Simulation summary

[r2SCAN+rVV10] AlSbTeSe₂ (Pnma, #62): magnetic moment = 0.00 μ_B/atom
[r²SCAN] BaZrTeO₆ (P6̄c2, #188): magnetic moment = 0.00 μ_B/atom
[r²SCAN] AgAlAsCl₇ (P6₃mc, #186): magnetic moment = 0.00 μ_B/atom
[r²SCAN] Mg₇Sn₂S₁₁ (Immm, #71): magnetic moment = 0.00 μ_B/atom